At the HSE06 hybrid DFT level, Co4CuGa5 (P4/mmm) shows an electronic density of states near the Fermi level (within about 0.2 eV) of 0.289 states/eV per atom, a spin polarisation in the vicinity of the Fermi level of -16.35 % and a maximum site-projected spin moment of 1.171 μB.
According to HSE06 hybrid DFT, the (100) surface of YPd3Au4 (I4/mmm) (8.1 Å film) (remark: doubtful) has an electronic density of states near the Fermi level (within about 0.2 eV) of 0.253 states/eV per atom.
According to DFT-LDA, a (1 0 0)-oriented orthorhombic TiIn2 surface (Cmmm) (8.5 Å film) has an electronic density of states near the Fermi level (within about 0.2 eV) of 0.932 states/eV per atom.
At the HISS level, tetragonal Nb2MnSi2 (P4/mbm) (remark: not the ground state) shows an electronic density of states near the Fermi level (within about 0.2 eV) of 0.296 states/eV per atom, a spin polarisation in the vicinity of the Fermi level of 61.81 % and a maximum site-projected spin moment of 4.077 μB.
At the r2SCAN+rVV10 level, a (11-20)-oriented trigonal Sr2Ni3 surface (P-3m1) (8.1 Å film) shows an electronic density of states near the Fermi level (within about 0.2 eV) of 1.142 states/eV per atom.
At the SOGGA level, a (11-20)-oriented hexagonal Ru5Rh surface (P-6m2) (8.1 Å film) shows an electronic density of states near the Fermi level (within about 0.2 eV) of 1.479 states/eV per atom.
According to BEEF-vdW, an ultrathin sheet of monoclinic NbMo2SSe5 (Cm) (1 layer) has an electronic density of states near the Fermi level (within about 0.2 eV) of 0.431 states/eV per atom.
At the DFT-LDA level, a (100) film of HfCuSi2 (about 7 Å thick, with Ni for the outermost Cu) shows an electronic density of states near the Fermi level (within about 0.2 eV) of 0.526 states/eV per atom.
At the AM05 level, tetragonal TiRhCu (I4mm) shows an electronic density of states near the Fermi level (within about 0.2 eV) of 0.515 states/eV per atom and a mean Fermi speed of 2.792 10⁵ m/s.
At the r2SCAN+rVV10 level, the (0 0 1) surface plane of orthorhombic manganese monoboride (MnB) (Cmcm) (13.2 Å film) shows an electronic density of states near the Fermi level (within about 0.2 eV) of 0.342 states/eV per atom, a spin polarisation in the vicinity of the Fermi level of -0.28 % and a maximum site-projected spin moment of 3.102 μB.
According to HSE06 hybrid DFT, a (001) slab of MnAsSe (about 8 Å thick (on the ordered crystal's own axes)) has an electronic density of states near the Fermi level (within about 0.2 eV) of 0.313 states/eV per atom, a spin polarisation in the vicinity of the Fermi level of -9.28 % and a maximum site-projected spin moment of 3.742 μB.
At the r2SCAN meta-GGA level, the (110) surface of Co5GeSi4 (P4/m) (9.1 Å film) shows an electronic density of states near the Fermi level (within about 0.2 eV) of 0.471 states/eV per atom.